We ran TM on Ti3AlN (P4/mbm) and found that its DOS within ~0.4 eV of EF is 0.826 states/eV per atom.
We ran PBEsol on SrCaSb4 (P-1) (under biaxial strain of -1% in the (001) plane) and found that its DOS within ~0.4 eV of EF is 0.322 states/eV per atom, its total energy per atom referenced to zero strain is 1.689 meV per atom and its average in-plane normal stress (+ tensile, − compressive) is -0.936 GPa.
When In2Ga2Sb3As (P4mm) is calculated with HSE06, the DOS within ~0.4 eV of EF is 0.307 states/eV per atom.
When Hf8Ga2SiGe (P422) is calculated with PBEsol, the DOS within ~0.4 eV of EF is 0.787 states/eV per atom, the VRH shear modulus G is 81.62 GPa, the VRH Young's modulus is 203.8 GPa, the highest phonon frequency at q = 0 for the cell used in the calculation is 320.0 cm^-1, the Hf4GaSi–Hf4GaGe mixing energy (I422 endmembers as reference) is -1.253 meV per atom and the Hill-averaged Poisson ratio is 0.249.
We ran r2SCAN on cobalt distannide (I4/mcm) and found that its DOS within ~0.4 eV of EF is 0.500 states/eV per atom and its highest phonon frequency at q = 0 for the cell used in the calculation is 225.7 cm^-1.
We ran PBEsol on Ru4NiPt3P4 (P-43m) (remark: doubtful) and found that its DOS within ~0.4 eV of EF is 0.511 states/eV per atom.
When Au5InF8 (I-4) (at the lattice parameters of Ag5InF8) is calculated with HSE06, the DOS within ~0.4 eV of EF is 0.293 states/eV per atom.
We ran r2SCAN on Sc6Bi2SbS3 (C2/m) (+1.6% axial strain in the [010] direction) and found that its DOS within ~0.4 eV of EF is 0.478 states/eV per atom, its total energy per atom referenced to zero strain is 1.846 meV per atom and its uniaxial stress (+ tensile, − compressive) is 1.671 GPa.
When NbSn3S8 (P-3m1) (P = 0.5 GPa) is calculated with HISS, the DOS within ~0.4 eV of EF is 0.249 states/eV per atom.
We ran WC on AlAu (P-6m2) (3/3 superlattice) and found that its DOS within ~0.4 eV of EF is 0.340 states/eV per atom.
When Nb10FeRe (I4/mmm) is calculated with PBEsol, the DOS within ~0.4 eV of EF is 0.940 states/eV per atom, the near-EF spin polarization is 3.13 %, the VRH shear modulus G is 55.47 GPa, the VRH Young's modulus is 152.1 GPa, the elastic stiffness c11 is 274.3 GPa and the elastic stiffness c12 is 180.2 GPa.
When Ca8CdPd3 (P422) is calculated with HSE06, the DOS within ~0.4 eV of EF is 0.561 states/eV per atom.
When Mg3CdPd6Si2 (R3m) is calculated with optB88-vdW, the DOS within ~0.4 eV of EF is 0.273 states/eV per atom.
We ran r2SCAN-L on Ti4MoWAl6 (C2/m) and found that its DOS within ~0.4 eV of EF is 0.627 states/eV per atom.
When Ca4Cu4Sb3As (I4mm) is calculated with r2SCAN+SOC, the DOS within ~0.4 eV of EF is 0.101 states/eV per atom and the CaCuAs–CaCuSb mixing energy (P4/nmm endmembers as reference) is 4.128 meV per atom.
We ran HSE06 on B2 PdCu and found that its DOS within ~0.4 eV of EF is 0.418 states/eV per atom.
When SnZr3STe7 (P3m1) is calculated with LDA, the DOS within ~0.4 eV of EF is 0.365 states/eV per atom.
When RuO2 (Pnnm) (on the lattice of RuN2) is calculated with LDA, the DOS within ~0.4 eV of EF is 0.642 states/eV per atom.
We ran r2SCAN on BaLaZn2In2 (P-3m1) and found that its DOS within ~0.4 eV of EF is 0.420 states/eV per atom and its highest phonon frequency at q = 0 for the cell used in the calculation is 160.9 cm^-1.
We ran rVV10 on TaNb3Se2 (P4mm) and found that its DOS within ~0.4 eV of EF is 0.624 states/eV per atom, its highest phonon frequency at q = 0 for the cell used in the calculation is 241.3 cm^-1 and its Ta2Se–Nb2Se mixing energy (P4/nmm endmembers as reference) is -19.47 meV per atom.
We ran vdW-DF on Pd5Sn7 (I4mm) and found that its DOS within ~0.4 eV of EF is 0.389 states/eV per atom.
When Mg4Mn4Si3Ge (I4mm) (uniaxial [110] strain of +1.5%, laterally clamped) is calculated with r2SCAN+rVV10 (remark: not the ground state; doubtful: the cells may be in different spin or electronic states, so their differences needn't come from the stated change), the DOS within ~0.4 eV of EF is 0.532 states/eV per atom, the near-EF spin polarization is -9.61 %, the highest spin moment of any atom is 2.792 Bohr magnetons, the total energy per atom referenced to zero strain is 1.830 meV per atom and the uniaxial stress (+ tensile, − compressive) is 1.389 GPa.
When CaLa3Fe4C4 (I4mm) is calculated with r2SCAN, the DOS within ~0.4 eV of EF is 0.890 states/eV per atom, the highest phonon frequency at q = 0 for the cell used in the calculation is 583.8 cm^-1 and the CaFeC–LaFeC mixing energy (P4/nmm endmembers as reference) is 5.965 meV per atom.
We ran HISS on Y6Co4NiPd (I4/mmm) (-2.4% uniaxial strain along [100]) and found that its DOS within ~0.4 eV of EF is 0.429 states/eV per atom, its near-EF spin polarization is 17.48 %, its highest spin moment of any atom is 1.616 Bohr magnetons, its total energy per atom referenced to zero strain is 4.604 meV per atom and its uniaxial stress (+ tensile, − compressive) is -3.066 GPa.
When La4Ni2Zn2BC (I4/mmm) is calculated with PBEsol, the DOS within ~0.4 eV of EF is 0.772 states/eV per atom and the highest phonon frequency at q = 0 for the cell used in the calculation is 778.5 cm^-1.
We ran r2SCAN on Pd3O8 (R-3) and found that its DOS within ~0.4 eV of EF is 0.461 states/eV per atom.
When SnPbSi2Te6 (P312) is calculated with r2SCAN+rVV10+SOC, the DOS within ~0.4 eV of EF is 0.323 states/eV per atom.
We ran PBEsol on MgFeO4 (Pnc2) (at the lattice parameters of MgRuO4) and found that its DOS within ~0.4 eV of EF is 0.464 states/eV per atom, its near-EF spin polarization is 64.13 % and its highest spin moment of any atom is 1.614 Bohr magnetons.
We ran optB88-vdW on La4O (Pm-3m) and found that its DOS within ~0.4 eV of EF is 1.157 states/eV per atom.
We ran PBEsol+SOC on TiNi2 (Fd-3m) and found that its DOS within ~0.4 eV of EF is 1.367 states/eV per atom.
When VMoS3Se (P1) is calculated with LDA, the DOS within ~0.4 eV of EF is 0.575 states/eV per atom.
We ran PBEsol on RuNi2Al2Ge (I4/mmm) and found that its DOS within ~0.4 eV of EF is 0.446 states/eV per atom, its VRH shear modulus G is 67.89 GPa, its VRH Young's modulus is 181.8 GPa, its highest phonon frequency at q = 0 for the cell used in the calculation is 368.2 cm^-1, its Hill-averaged Poisson ratio is 0.339 and its aggregate compressional wave velocity VP is 5.997 km/s.